First-principles data

Q: What does r²SCAN give for tetragonal Ca<sub>5</sub>Cd<sub>3</sub> [P4/mmm]?
A: The mean Bader basin volume V<sub>Bader</sub> of Ca is 19.4 Å^3 and the mean Bader basin volume V<sub>Bader</sub> of Cd is 52.1 Å^3.

Task: estimate the r²SCAN result for YScIr [C2/m].
Answer: mean Bader basin volume V<sub>Bader</sub> of Y 18.0 Å^3, mean Bader basin volume V<sub>Bader</sub> of Sc 11.6 Å^3 and mean Bader basin volume V<sub>Bader</sub> of Ir 38.4 Å^3

Task: estimate the r²SCAN+U result for rhombohedral KCa<sub>2</sub>PuO<sub>6</sub> [R3].
Answer: volume magnetization μ<sub>0M</sub> 0.074 T

Task: estimate the r²SCAN result for tetragonal FeNi<sub>6</sub>As [P4/mmm].
Answer: ρλ figure of merit along the worst transport axis 13.1 ×10⁻¹⁶ Ω m² and current spin polarisation P 74 %

Task: estimate the r²SCAN result for orthorhombic LaVSe<sub>3</sub> [Pnma].
Answer: mean Bader basin volume V<sub>Bader</sub> of La 21.0 Å^3, mean Bader basin volume V<sub>Bader</sub> of V 10.8 Å^3 and mean Bader basin volume V<sub>Bader</sub> of Se 27.4 Å^3

Task: estimate the r²SCAN+rVV10 result for monoclinic K<sub>2</sub>TbTmTe<sub>4</sub> [P2/m].
Answer: effective mass of holes in the a direction 0.37 m0, hole effective mass along the b axis 0.37 m0 and m<sub>h</sub>* (⊥ ab plane) 2.3 m0

Task: estimate the r²SCAN result for defect chalcopyrite HgGa2S4 [I-4].
Answer: stiffness coefficient c<sub>11</sub> 62.2 GPa, stiffness coefficient c<sub>12</sub> 29.6 GPa, stiffness coefficient c<sub>13</sub> 36.6 GPa, stiffness coefficient c<sub>33</sub> 62.8 GPa, stiffness coefficient c<sub>44</sub> 33.6 GPa and stiffness coefficient c<sub>66</sub> 31.4 GPa

Task: estimate the r²SCAN result for hexagonal MgIrZnSi [P6<sub>3</sub>mc].
Answer: magnitude of C<sub>Q</sub>(Zn) 6.24 MHz, Zn NQR frequency ν<sub>NQR</sub> (highest line) 1.87 MHz, EFG tensor eigenvalue V<sub>zz</sub> for Si 7.42 ×10²¹ V/m² and asymmetry parameter η of the Si EFG tensor 0.00

Q: What does r²SCAN give for monoclinic SrPt<sub>2</sub>InGe [P2<sub>1</sub>/m]?
A: The unscreened Drude ħω_p is 4.54 eV, the lowest principal unscreened plasma frequency is 4.01 eV, the lowest-energy plasmon is 12.80 eV, the LSPR quality factor −ε′/ε″ (λ = 633 nm) is 0.46, the total solar absorptance of an opaque surface is 37 % and the luminous transmittance T<sub>lum</sub> for a 10 nm thin film is 32 %.

Q: What does r²SCAN give for monoclinic Zr<sub>2</sub>OS<sub>3</sub> [C2/m]?
A: The EFG tensor eigenvalue V<sub>zz</sub> for O is 1.84 ×10²¹ V/m², the asymmetry parameter η of the O EFG tensor is 0.59, the magnitude of C<sub>Q</sub>(O) is 1.14 MHz and the O NQR frequency ν<sub>NQR</sub> (highest line) is 0.322 MHz.

Q: What does HSE06 give for trigonal Rb<sub>3</sub>Na(CO<sub>3</sub>)<sub>2</sub> [P-3m1]?
A: The calculated E<sub>g</sub>^dir is 5.13 eV and the calculated E<sub>g</sub> (with SOC) is 5.13 eV.

Task: estimate the r²SCAN result for hexagonal DyRhSn [P-62m].
Answer: G-modulus 44.8 GPa, E 119 GPa, lateral contraction ratio ν 0.33, density 10.2 g/cc, bulk modulus 118 GPa and universal elastic anisotropy (A<sub>U</sub>) 0.52